Calculated properties

formula  symmetry  case  method  remark  result
zinc-blende GaSb  F-43m  Ti on Ga's site, net spin 1 μB at charge 0 and 2 μB at charge -1  DFT (r2SCAN)  this method missed its lab check  transition level above valence band (0/-1) 0.39 eV; transition level below conduction band (0/-1) 0.03 eV
Au diffusion within the Σ5 symmetric tilt grain boundary with (310) boundary plane and [001] tilt axis in fcc Rh  -  -  DFT (r2SCAN)  this method missed its lab check; may depend on the cell's width  migration barrier of the Au interstitial or interstitialcy (along [001]) 0.93 eV; migration barrier of the Au interstitial or interstitialcy (along [1-30]) 1.07 eV
reaction Ru(C2H5)Cp(CO)2* → Ru(cyclo[CCHCHCHCH])(C2H5)(CO)2* + H* on Ru(10-15) precovered with 8.9 CO per nm²  -  slab cell with a surface area of 1.69 nm²  harmonic transition-state theory on RPBE//rev-vdW-DF2  the barrier may be far too high, as the path may not begin at the reactant's lowest pose; may be too fast, as any rise to the separated fragments isn't counted; the reactant is unbound in this method, so this means little  log10 of the forward rate constant in s⁻¹ (200 °C) 1.3; log10 of the forward rate constant in s⁻¹ (300 °C) 3.3; log10 of the forward rate constant in s⁻¹ (400 °C) 4.7
one W adatom at the triangular-microfaceted B step of the Ir(111) surface  -  -  transition-state theory on PBEsol with r²SCAN+rVV10's prefactor  the same calculation in r2SCAN+rVV10 missed its lab check on barriers; the adatom is metastable, as it's lower once it enters or rearranges the surface  rate per path of hopping on the terrace (25 °C) 20 s⁻¹; rate per path of hopping on the terrace (100 °C) 3500 s⁻¹; rate per path of hopping on the terrace (250 °C) 1.3e+06 s⁻¹; rate per path of hopping on the terrace (400 °C) 3.3e+07 s⁻¹
gallium zinc oxide (amorphous, 5 Ga per 1 Zn)  -  O atom (neighbours Ga at 1.78 Å (which has 4 O), Ga at 1.87 Å (5 O), Ga at 2.09 Å (6 O)), quenched structure 7, no defects, broadening of 1 eV, energy axis shifted so the ZnO peak matches experiment  r²SCAN with a full core hole  not checked against measurements; a learned potential made the glass  peak cross-section of the O K-edge absorption (1st of 3 peaks) 1.06 Mb; peak cross-section of the O K-edge absorption (2nd of 3 peaks) 0.75 Mb; peak cross-section of the O K-edge absorption (3rd of 3 peaks) 0.77 Mb
O vacancy with 2 added H atoms near the monoclinic HfO2(001)/amorphous SiO2 interface  -  z = 6.2 Å into amorphous SiO2, with z = 0 at interface 1  hybrid DFT (HSE06)  one site in one model; not checked against measurements  binding energy (positive if bound) relative to 2 separate atoms of interstitial H 3.2 Å into the amorphous SiO2 (Fermi level at the CBM of monoclinic HfO2) 0.46 eV
Cu on the Si site at the (103)[010] symmetric tilt grain boundary in C11b MoSi2  -  1 solute atom per 0.99 nm²  DFT (r2SCAN)  not checked against measurements  Rice-Wang change in the work of separation per solute atom (negative if embrittling) (solute at its most stable site on either fracture surface) 0.90 eV; change in the work of separation per area (solute at its most stable site on either fracture surface) 0.15 J/m²; free-surface segregation energy from a substitutional site in bulk MoSi2 (negative if bound) (solute at its most stable site on either fracture surface) -0.22 eV
clean Pt(111)  -  ordered monolayer of the thiol C11H24OS (R-SH → RS* + ½ H2, R = 11-hydroxyundecyl), 3.75 molecules per square nanometre, with 1 in the computational cell  optB88-vdW on rev-vdW-DF2 geometries  not checked against measurements  reaction energy per molecule (from the uncoated surface and the gas, negative if favourable) -2.84 eV
Al(CH3CH(CH2)CH3)3 adsorbed on Al/Ni-terminated NiAl(110) precovered with 1.8 PF3 per nm²  -  slab cell with a surface area of 1.64 nm²  rev-vdW-DF2  an adsorbed state may be short-lived  net Bader charge on the adsorbate -0.15 e; work function change on adsorption -0.30 eV; highest harmonic wavenumber of the adsorbate 3010 cm-1
clean Pd(111)  -  ordered monolayer of the thiol C12H26S (R-SH → RS* + ½ H2, R = dodecyl), 4.36 molecules per square nanometre, with 2 in the computational cell  BEEF-vdW on rev-vdW-DF2 geometries  this kind of calculation missed its lab check; r2SCAN+rVV10's magnetism here may be an artefact; such changes were mostly too negative  change in work function on coating -1.48 eV
zinc-blende SiGe  F-43m  P on Si's site next to a vacancy of Si, an ordered alloy, net spin 0 μB at charge +1 and 1 μB at charge 0  DD-r²SCAN  the same atoms are lower as another defect; the spin is unsure; a lower electronic state was found; such values missed their lab check  vertical emission energy if radiative (electron capture at charge +1) 0.88 eV; vertical photoionization energy (hole release from charge +1) 0.22 eV
indium gallium oxide (amorphous, 2 In per 1 Ga)  -  O atom (bonded to 4 In at 2.06 to 2.36 Å), melt-quench model no. 4, without defects  LAK on r²SCAN geometries  such values missed their lab check; a learned potential made the glass  quadrupole coupling C_Q of ¹⁷O 1.32 MHz
Mo  Im-3m, no. 229  F-S pair (F off-centre on a vacant Mo site and S on Mo's site), supercell size: 108 sites  RPBE on rescaled r²SCAN geometries  not checked against measurements; may include binding to the vacancy beside F; the two sharing one site, which wasn't tried, may be lower; only an order of magnitude, with no vibrational entropy  log10 of the equilibrium pairing constant (the pairs' concentration over the product of the lone atoms', all per host atom, in dilute solution at 100 °C) 14.9; log10 of the equilibrium pairing constant (the pairs' concentration over the product of the lone atoms', all per host atom, in dilute solution at 400 °C) 8.2
the third intermediate in the aqueous cleavage of the Si-N bond of Si(OSiH3)(NH2)2-NHSiH3 (a cluster model of silicon oxynitride) by water (helped by NH3)  -  3 further explicit waters, etchant at 1 mol/L, associative path; at this point: adduct  B3LYP-D4/C-PCM  -  Si-N distance (bond to the leaving group) 1.737 Å
monoclinic Ga2O3  -  substitutional calcium on the gallium site neighboring a gallium vacancy, charge -1, spin 1/2, on the Ga site with 4 O at a mean 1.84 Å and the Ga site with 6 O at a mean 2.00 Å, about C1 symmetry, nucleus: O with 3 Ga at 1.83 to 1.95 Å, 2.56 Å from the atom with the most spin  r²SCAN on HSE06 geometries  -  quadrupole coupling eQVzz/h of ¹⁷O 6.85 MHz; net spin on the atom (in its Voronoi cell) 0.014 electrons
Hf–O bond cleavage in the hafnium silicate cluster model HfF3–OSi(OH)3 by HF with H3O⁺ in aqueous solution  -  1 M preassembled etchant plus 3 more explicit water molecules, initial binding of the incoming ligand at the metal, not the lowest channel identified  ωB97M-V/C-PCM//B3LYP-D4  this method missed its lab check; the metal has fewer neighbors than in many solids, so may react far more easily than its film; the metal may hold too few waters; ωB97M-V's barriers on metals are below measured ones; forms with a further bridge, which can be much lower, were left out  Gibbs energy barrier at 25 °C (largest rise from the reactants or any minimum reached first) 24.5 kJ/mol
monoclinic HfO2  P21/c  C on O's site next to Lu on Hf's site, in its lowest form at each charge  hybrid DFT (HSE06)  the supercell may bias an open shell's anisotropy; not checked against measurements  slope of the formation energy with tensile biaxial strain in the (001) plane (charge +2, Fermi level at the valence band top) -128 meV/%; slope of the formation energy with tensile strain under uniaxial stress along [100] (charge +2, Fermi level at the valence band top) -12 meV/%
one Sb adatom at the triangular-microfaceted B step of the Au(111) surface  -  -  transition-state theory on RPBE with r²SCAN+rVV10's prefactor  the same calculation in r2SCAN+rVV10 missed its lab check on barriers  rate per path of hopping on the terrace (25 °C) 3.4e+10 s⁻¹; rate per path of hopping on the terrace (100 °C) 8e+10 s⁻¹
(0001)-oriented α-quartz (SiO2) with 9.7 × 10¹⁴ geminal surface hydroxyls per cm²  -  etch step (*O)2SiF2 + HF(g) + MeOH(g) → (*O)SiF3 + *OH + CH3OH(g) (HF breaking the Si-O back bond, with MeOH as the proton's relay), A_cell = 1.44 nm²  r²SCAN+rVV10  -  length of the new Si-F bond in the product 1.58 Å; length of the new O-H bond in the product 0.97 Å
second transition state in the aqueous oxidation of the Si-Si bond of Si(OH)3-Si(SiH3)2GeH3 (a cluster model of SiGe) by peracetic acid  -  3 further explicit waters, etchant at 1 mol/L, multistep oxidation; at this point: H transfer  ωB97M-V/SMD//B3LYP-D4  -  Si-Si Wiberg bond order (bond to the leaving group) 0.80; intrinsic atomic orbital charge on the central Si 1.56 e; intrinsic atomic orbital charge on the leaving Si -0.22 e
wurtzite GaN  P63mc  interstitial Au, charge +2, spin 1/2, about Cs symmetry, nucleus: Ga with 4 N at 1.88 to 2.22 Å, 1 Au at 2.33 Å and 3 Ga at 2.57 to 2.73 Å, part of the defect, 3.54 Å from the atom with the most spin  hybrid DFT (HSE06)  -  quadrupole coupling eQVzz/h of ⁶⁹Ga -50.8 MHz; field-gradient asymmetry η 0.42; net spin on the atom (in its Voronoi cell) -0.002 electrons; net p spin on the atom (in its PAW sphere) -0.002 electrons; net d spin on the atom (in its PAW sphere) 0.002 electrons
indium zinc oxide (amorphous, 1 In per 5 Zn)  -  O atom (neighbours Zn at 2.00 Å (which has 4 O), Zn at 2.00 Å (4 O), Zn at 2.06 Å (4 O), Zn at 2.08 Å (3 O), Zn at 2.20 Å (4 O); 4.05 Å from the defect) at an O vacancy holding one H (charge 0; as H on metal; the missing O was bonded to 1 In and 3 Zn; nearest metals Zn at 1.7 Å, Zn at 2.0 Å, Zn at 2.2 Å, In at 2.7 Å and Zn at 3.2 Å)  LAK on r²SCAN geometries  not checked against measurements; a learned potential made the glass  isotropic ¹⁷O hyperfine coupling -44.9 MHz; principal ¹⁷O hyperfine value (smallest in size) -29.8 MHz; principal ¹⁷O hyperfine value (middle in size) -30.4 MHz; principal ¹⁷O hyperfine value (largest in size) -74.6 MHz
In2O3 (Ia-3) doped with hydrogen to 4.8×10²⁰ cm⁻³ (1.04% of the oxygen sites)  -  periodic charge-neutral doping, pristine r2SCAN lattice constants, SOC not included  LAK on r²SCAN geometries  not checked against measurements  Fermi level above the conduction band edge 0.748 eV
MgO  Fm-3m, no. 225  substitutional boron on the oxygen site, 1×10^20 uncharged defects per cm³, each with 3 unpaired electrons  PBEsol (partly with r²SCAN force constants) + T-matrix and Boltzmann transport  the same calculation in r2SCAN missed its lab check; leaves out scattering by the defect's spin or reorientation  mean phonon-defect scattering rate from the mass change alone (2 THz) 0.0040 ns⁻¹; mean phonon-defect scattering rate from the mass change alone (3 THz) 0.019 ns⁻¹; mean phonon-defect scattering rate from the mass change alone (4 THz) 0.056 ns⁻¹; mean phonon-defect scattering rate from the mass change alone (6 THz) 0.22 ns⁻¹; mean phonon-defect scattering rate from the mass change alone (8 THz) 0.32 ns⁻¹; mean phonon-defect scattering rate from the mass change alone (12 THz) 12 ns⁻¹